Simulation summary

Crystal, Space group, System, Functional, Remark, Result
In2Al2NP3(11-20) slab, "P3m1, no. 156", 3.8 Å film, r2SCAN+D4, -, ionization potential 5.80 eV
Tc2P3, -, "(100) film, about 10 Å thick", optB86b-vdW, -, work function 5.21 eV
NaCl-type NpS, -, "neutral V_S defect, 32-atom cell", HSE06, -, net spin moment of the cell 68.62 μB; largest spin moment on one atom 3.675 μB
CuAl3 intermetallic, "R-3m, no. 166", -, r2SCAN, -, lattice constant a 2.796 Å; lattice constant c 51.95 Å
Ca2Ir4NiP3 (calcium iridium nickel phosphide), "P-4m2, no. 115", "Cu_Ir defect (site 3 of 3), 1 in 12", BEEF-vdW, doubtful: it includes the strain energy of another functional's geometry, substitution energy 0.32 eV
Ta6Zn7 intermetallic, "R-3m, no. 166", "(10-11)-oriented surface, 4.3 Å film", HSE06, -, density of states within about 0.2 eV of the Fermi level 0.638 states/eV per atom
L12 Pt3Sn, Pm-3m, "(111) surface, 4.6 Å film", HSE06, -, density of states within about 0.2 eV of the Fermi level 0.871 states/eV per atom
Y4RuCu3 intermetallic, "P4/mmm, no. 123", "(110)-oriented surface, 4.8 Å film", HSE06, doubtful: it includes the strain energy of another functional's geometry, surface energy 1.13 J/m²
La2Zn2AlIn, Cm, -, HSE06, -, volume 24.6 Å³ per atom
9R-BaRuO3, -, "Cd_Ru defect (site 2 of 2), 1 in 6", r2SCAN, -, density of states within about 0.4 eV of the Fermi level 0.602 states/eV per atom
BeZn3SeS3, "R3m, no. 160", -, PET-MAD-S 1.6 (machine-learned potential), -, transverse speed of sound in a polycrystal 3.107 km/s; elastic Debye temperature 386.4 K
SiGeC4N8, "P-43m, no. 215", -, r2SCAN, doubtful: the cell and its end members may not have kept one structure, energy of mixing from SiC2N4 and GeC2N4 in the Pn-3m structure -0.177 meV/atom